{"compound": "cesium mercury chloride (CsHgCl3)", "space_group": "P3121, #152", "method": "r²SCAN+rVV10", "crystal density [g cm⁻³]": 4.74, "E_compound − E_competing phases [meV/atom]": -15, "E_coh per atom [eV/atom]": 2.59}
{"compound": "potassium barium gadolinium selenide (KBa2GdSe4)", "space_group": "Cmcm, #63", "method": "r²SCAN+rVV10", "cell volume per atom [A^3/atom]": 33.3}
{"compound": "CsCuF4", "space_group": "P4/mmm", "method": "r2SCAN", "crystal density [g cm⁻³]": 4.79, "E_compound − E_competing phases [meV/atom]": -21, "E_coh per atom [eV/atom]": 3.55}
{"compound": "intermetallic HfCo5", "space_group": "F-43m, #216", "method": "a learned potential, on a structure that the potential relaxed and DFT didn't", "MLIP-relaxed volume (no DFT relaxation) [A^3/atom]": 12.49, "formation energy from a machine-learning potential on its own relaxed structure without DFT relaxation [eV/atom]": -0.165, "MLIP energy above competing phases (MLIP-relaxed structure, no DFT relaxation) [meV/atom]": 30}
{"compound": "KLi2NbO4", "space_group": "I-42m", "method": "r²SCANh", "cell volume per atom [A^3/atom]": 13.2}
{"compound": "calcium thallium arsenide (Ca3TlAs)", "space_group": "Cmcm, #63", "method": "r2SCAN", "remark": "the magnetic order is undecided", "net spin moment [μB/atom]": 0.17}
{"compound": "ThI2Br2", "space_group": "Imma", "method": "an optimally tuned hybrid (PBE-based, with a spin-orbit correction)", "computed smallest vertical gap minus fundamental gap at the optimally tuned hybrid level [eV]": 0.19}
{"compound": "β-magnesium arsenide", "space_group": "P-3m1, #164", "method": "HSE06", "net spin moment [μB/atom]": 0.00}
{"compound": "tetragonal Heusler Rh2FeSb", "method": "PBE", "crystal density [g cm⁻³]": 10.52, "E_compound − E_competing phases [meV/atom]": 70, "E_coh per atom [eV/atom]": 4.96, "DOS(EF) [per eV per atom]": 0.58}
{"compound": "cesium rhodium niobium telluride (Cs2Rh3Nb3Te12)", "space_group": "P1, #1", "method": "r²SCAN+rVV10", "cell volume per atom [A^3/atom]": 34.8}
{"compound": "nickel thorium oxide (NiThO3)", "space_group": "Pm-3m, #221", "method": "r²SCAN+U+rVV10 fit to orders, mean field", "MFA antiferromagnetic transition temperature T_N by energy-mapping analysis [K]": 953}
{"compound": "La3BN4", "space_group": "R-3c", "method": "r²SCANh", "cell volume per atom [A^3/atom]": 15.1}